{"formula": "orthorhombic Cs2Pd3S4(110)", "sg": "#69", "case": "8.1-Å-thick slab", "xc": "r2SCAN", "remark": "doubtful: a missing or small moment may come from starting with too little spin, or none", "electron work function [eV]": 4.3}